{"compound": "β-gallium(III) oxide", "system": "C(O)–Li(Ga)", "method": "r2SCAN", "metastable (3+/2+) defect level above the top of the valence band [eV]": 1.35, "metastable (2+/+) defect level above the top of the valence band [eV]": 2.68}
{"compound": "ordered Hf0.5Zr0.5O2", "space_group": "Pc", "system": "H(i), ordered arrangement of the alloy atoms", "method": "HSE06", "metastable (+/0) defect level above the top of the valence band [eV]": 5.26, "metastable (+/0) defect level below the bottom of the conduction band [eV]": 0.32, "metastable (0/-) defect level above the top of the valence band [eV]": 2.76, "metastable (0/-) defect level below the bottom of the conduction band [eV]": 2.83}
{"compound": "4H-silicon carbide", "space_group": "P63mc", "system": "N(i)–N(i)", "method": "r2SCAN", "metastable (+/0) defect level above the top of the valence band [eV]": 0.94, "metastable (-/2-) defect level above the top of the valence band [eV]": 1.86}
{"compound": "bixbyite yttria", "system": "Ge(Y)–H(i)", "method": "HSE06", "remark": "some electrons of Ge_Y–H_i(-4) may be the host's own", "metastable (3-/4-) defect level above the top of the valence band [eV]": 5.48, "metastable (3-/4-) defect level below the bottom of the conduction band [eV]": 0.18}
{"compound": "monoclinic HfO2", "space_group": "P21/c", "system": "Ba on Hf's site next to Mg on Hf's site", "method": "HSE06", "remark": "the host may rearrange around Ba_Hf–Mg_Hf(-2)", "metastable (-/2-) defect level above the top of the valence band [eV]": 1.02, "metastable (-/2-) defect level below the bottom of the conduction band [eV]": 4.66, "metastable (2-/3-) defect level above the top of the valence band [eV]": 2.65, "metastable (2-/3-) defect level below the bottom of the conduction band [eV]": 3.04}
{"compound": "aluminum nitride (AlN)", "system": "C(N)–O(N)", "method": "r2SCAN", "metastable (-/2-) defect level above the top of the valence band [eV]": 4.99}
{"compound": "hexagonal lanthana", "space_group": "P-3m1", "system": "N(O)–V(O)", "method": "r2SCAN", "remark": "N_O–v_O(+6) has rearranged away from the named sites; N_O–v_O(+6) may not be converged; a level of N_O–v_O may be missing", "metastable (6+/5+) defect level above the top of the valence band [eV]": 1.08}
{"compound": "wurtzite GaN", "space_group": "P63mc", "system": "Be on Ga's site next to Li on Ga's site", "method": "HSE06", "remark": "the host may rearrange around Be_Ga–Li_Ga(0)", "metastable (0/-) defect level above the top of the valence band [eV]": 1.20, "metastable (0/-) defect level below the bottom of the conduction band [eV]": 2.00}
{"compound": "alpha-quartz silica", "space_group": "P3221", "system": "As(Si)–C(O)", "method": "r2SCAN", "remark": "As_Si–C_O can rearrange into a lower defect; the host may rearrange around As_Si–C_O(+2)", "metastable (3+/2+) defect level above the top of the valence band [eV]": -0.54}
{"compound": "disilicon dinitride oxide (Si2N2O)", "space_group": "Cmc21", "system": "P(Si)–H(i)", "method": "r2SCAN", "remark": "some electrons of P_Si–H_i(-4) may be the host's own; P_Si–H_i(-4) may not be converged; the host may rearrange around P_Si–H_i(-4)", "metastable (3-/4-) defect level above the top of the valence band [eV]": 5.19}
{"compound": "IGZO (InGaZnO4)", "space_group": "P2/m", "system": "V(O)–V(O), ordered arrangement of the alloy atoms", "method": "HSE06", "metastable (3+/2+) defect level above the top of the valence band [eV]": 1.44, "metastable (3+/2+) defect level below the bottom of the conduction band [eV]": 1.54, "metastable (+/0) defect level above the top of the valence band [eV]": 2.67, "metastable (+/0) defect level below the bottom of the conduction band [eV]": 0.32}
{"compound": "ZrSiO4", "space_group": "I41/amd", "system": "Al on Si's site next to N on O's site", "method": "r2SCAN", "metastable (+/0) defect level above the top of the valence band [eV]": 0.87, "metastable (0/-) defect level above the top of the valence band [eV]": 1.25}
{"compound": "indium phosphide (InP)", "system": "N(P)–V(In)", "method": "r2SCAN", "remark": "N_P–v_In can rearrange into a lower defect", "metastable (-/2-) defect level above the top of the valence band [eV]": 0.42}
{"compound": "β-silicon nitride", "system": "C(Si)–H(i)", "method": "HSE06", "metastable (2-/3-) defect level above the top of the valence band [eV]": 4.16, "metastable (2-/3-) defect level below the bottom of the conduction band [eV]": 1.62}
{"compound": "monoclinic zirconium dioxide", "space_group": "P21/c", "system": "Ca(Zr)–H(i)", "method": "HSE06", "metastable (0/-) defect level above the top of the valence band [eV]": 0.69, "metastable (0/-) defect level below the bottom of the conduction band [eV]": 4.52, "metastable (2-/3-) defect level above the top of the valence band [eV]": 2.81, "metastable (2-/3-) defect level below the bottom of the conduction band [eV]": 2.39}
{"compound": "alpha-aluminum oxide", "space_group": "R-3c", "system": "Ga(Al)–Si(Al)", "method": "r2SCAN", "metastable (+/0) defect level above the top of the valence band [eV]": 6.43, "metastable (0/-) defect level above the top of the valence band [eV]": 5.96, "metastable (-/2-) defect level above the top of the valence band [eV]": 6.96}